Calculated properties

Crystal  Symmetry  System  Theory  Remark  Intrinsic resistivity at 300 K [μΩ·cm]  experiment
orthorhombic WV3N4  Pmm2  -  r²SCAN  -  11.2  -
monoclinic Ti2VGeSi5  C2  -  r²SCAN  -  14.8  -
trigonal Hf2VNbN4  P3m1  lattice parameters set to Hf2TaNbN4 values  r²SCAN  -  101.2  -
orthorhombic V2W3C5  Amm2  -  GGA-PBEsol  -  29.1  -
tetragonal HfCuNi  I4mm  -  GGA-PBEsol  -  16.2  -
tetragonal W5Ti3  P-4m2  -  GGA-PBEsol  -  86.8  -
TiN  -  biaxial ε∥ = +0.5%, (001) plane  GGA-PBEsol  -  14.8  unstrained TiN (NaCl type, Fm-3m): resistivity 22 μΩ cm
rhombohedral La2Si2Te  R-3m  -  r²SCAN  -  33.6  -
Lu4CS3  I4/mmm  on the lattice of Sc4CS3  GGA-PBEsol  -  13.7  -
tetragonal CaAu3Si  I4mm  -  GGA-PBEsol  -  20.9  -
tetragonal ZrIr2Ga  I4/mmm  -  r²SCAN  -  11.4  -
W4GaGeC2  P-6m2  on the lattice of V4GaGeC2  r²SCAN  -  31.8  -
orthorhombic WMoSi  Pmmn  -  r²SCAN  -  24.9  -
TiW3CN3  P-6m2  -  r²SCAN  -  17.6  -
Sc2WMo  P4mm  -  r²SCAN  -  19.3  -
tetragonal CaRhNiGa2  I-4m2  -  r²SCAN  -  17.2  -
BaSrPtGa  R3m  -  r²SCAN  doubtful  63.9  -
hexagonal YPdAs  P-6m2  -  GGA-PBEsol  -  38.7  -
rhombohedral Ti4Pt  R-3m  -  r²SCAN  -  58.7  -
SrNi2Ge  P63/mmc  -  GGA-PBEsol  -  11.1  -
Ti3GaC2 MAX phase  -  -  r²SCAN  -  18.6  -
hexagonal Nb6RuAlC4  P-6m2  -  r²SCAN  -  83.3  -
monoclinic TiAl5  Cm  -  GGA-PBEsol  -  15.0  -
TaAu3Al2  P4/mmm  -  r²SCAN  -  18.9  -